Calculated properties

Formula & Space group & Method & Result \\
\hline
MgSnTe$_{2}$ & R$\bar{3}$m, no. 166 & r2SCAN+rVV10 & V$_{zz}$(Te) 3.54 ×10²¹ V/m²; Te quadrupolar asymmetry parameter η$_{Q}$ 0.00 \\
Ba$_{3}$SrIn & C2/m, no. 12 & r2SCAN & V$_{zz}$(Sr) -1.68 ×10²¹ V/m²; Sr quadrupolar asymmetry parameter η$_{Q}$ 0.58; unsigned quadrupole coupling constant (QCC) of Sr 12.4 MHz; highest Sr NQR frequency 2.00 MHz; V$_{zz}$(In) 4.39 ×10²¹ V/m²; In quadrupolar asymmetry parameter η$_{Q}$ 0.52 \\